BaMg6Si2 (#123); DFT-r2SCAN; ε″ (interband, 0.5 eV): 38; ε″ (interband, 0.75 eV): 32; ε″ (interband, 1 eV): 31; ε″ (interband, 1.25 eV): 25; ε″ (interband, 1.5 eV): 28; ε″ (interband, 2 eV): 26
Zr2PtSi (#38); DFT-r2SCAN; ε″ (interband, 0.5 eV): 44; ε″ (interband, 0.75 eV): 36; ε″ (interband, 1 eV): 30; ε″ (interband, 1.25 eV): 27; ε″ (interband, 1.5 eV): 27; ε″ (interband, 2 eV): 20
SrZn11Al (#12); DFT-r2SCAN; ε″ (interband, 0.5 eV): 84; ε″ (interband, 0.75 eV): 77; ε″ (interband, 1 eV): 68; ε″ (interband, 1.25 eV): 55; ε″ (interband, 1.5 eV): 52; ε″ (interband, 2 eV): 35
RhSbTe (#14); DFT-r2SCAN; ε″ (interband, 3 eV): 22; ε″ (interband, 5 eV): 8.3
YOsB4 (#55); DFT-r2SCAN; ε″ (interband, 3 eV): 13; ε″ (interband, 5 eV): 12
AuGaSb (#2); DFT-r2SCAN; ε″ (interband, 3 eV): 12; ε″ (interband, 5 eV): 4.2
La2Pd4AsP3 (#115); DFT-r2SCAN; ε″ (interband, 0.5 eV): 60; ε″ (interband, 0.75 eV): 47; ε″ (interband, 1 eV): 33; ε″ (interband, 1.25 eV): 17; ε″ (interband, 1.5 eV): 13; ε″ (interband, 2 eV): 11
Mg8PtAu2 (#12); DFT-r2SCAN; ε″ (interband, 3 eV): 6.1; ε″ (interband, 5 eV): 2.6
RhRuSe4 (#14); DFT-r2SCAN; ε″ (interband, 0.5 eV): 32; ε″ (interband, 0.75 eV): 19; ε″ (interband, 1 eV): 8.9; ε″ (interband, 1.25 eV): 5.7; ε″ (interband, 1.5 eV): 3.5; ε″ (interband, 2 eV): 14
Sb(SeO3)2 (R3); r2SCAN+rVV10; ε″ (interband, 0.5 eV): 0.00; ε″ (interband, 0.75 eV): 0.00; ε″ (interband, 1 eV): 0.00; ε″ (interband, 1.25 eV): 0.00; ε″ (interband, 1.5 eV): 0.00; ε″ (interband, 2 eV): 0.01
CaAu2Si (#63); DFT-r2SCAN; ε″ (interband, 0.5 eV): 37; ε″ (interband, 0.75 eV): 35; ε″ (interband, 1 eV): 36; ε″ (interband, 1.25 eV): 25; ε″ (interband, 1.5 eV): 16; ε″ (interband, 2 eV): 13
Ba2CaPt9 (#166); DFT-r2SCAN; ε″ (interband, 3 eV): 11; ε″ (interband, 5 eV): 6.0
YSc3S4 (#65); DFT-r2SCAN; ε″ (interband, 0.5 eV): 8.0; ε″ (interband, 0.75 eV): 3.1; ε″ (interband, 1 eV): 2.1; ε″ (interband, 1.25 eV): 1.8; ε″ (interband, 1.5 eV): 1.6; ε″ (interband, 2 eV): 1.4
Mg2Pd4AuTe (#166); DFT-r2SCAN; ε″ (interband, 3 eV): 11; ε″ (interband, 5 eV): 5.5
BaAuAl (#129); DFT-r2SCAN; ε″ (interband, 3 eV): 7.5; ε″ (interband, 5 eV): 4.3
Rh2AuGa2 (P4/mbm); DFT-r2SCAN; ε″ (interband, 3 eV): 9.0; ε″ (interband, 5 eV): 7.2
La2Te (#63); r2SCAN+rVV10; ε″ (interband, 0.5 eV): 52; ε″ (interband, 0.75 eV): 41; ε″ (interband, 1 eV): 30; ε″ (interband, 1.25 eV): 24; ε″ (interband, 1.5 eV): 18; ε″ (interband, 2 eV): 12
Zr2Ru6B (#225); DFT-r2SCAN; ε″ (interband, 0.5 eV): 139; ε″ (interband, 0.75 eV): 72; ε″ (interband, 1 eV): 40; ε″ (interband, 1.25 eV): 34; ε″ (interband, 1.5 eV): 25; ε″ (interband, 2 eV): 23
Ca12Ag6Al (Im-3); DFT-r2SCAN; ε″ (interband, 3 eV): 3.8; ε″ (interband, 5 eV): 2.6
ScNiRuSi2 (#119); DFT-r2SCAN; ε″ (interband, 0.5 eV): 45; ε″ (interband, 0.75 eV): 37; ε″ (interband, 1 eV): 34; ε″ (interband, 1.25 eV): 28; ε″ (interband, 1.5 eV): 23; ε″ (interband, 2 eV): 17
Th2Pd (I4/mcm); DFT-r2SCAN; ε″ (interband, 0.5 eV): 135; ε″ (interband, 0.75 eV): 84; ε″ (interband, 1 eV): 60; ε″ (interband, 1.25 eV): 56; ε″ (interband, 1.5 eV): 45; ε″ (interband, 2 eV): 28
Cu3MnO6 (#65); r2SCAN+U; ε″ (interband, 3 eV): 9.5; ε″ (interband, 5 eV): 3.3
LaTiSi3 (#194); DFT-r2SCAN; ε″ (interband, 3 eV): 18; ε″ (interband, 5 eV): 11
Ti3Ta3Ge4 (#38); DFT-r2SCAN; ε″ (interband, 0.5 eV): 65; ε″ (interband, 0.75 eV): 49; ε″ (interband, 1 eV): 39; ε″ (interband, 1.25 eV): 31; ε″ (interband, 1.5 eV): 26; ε″ (interband, 2 eV): 19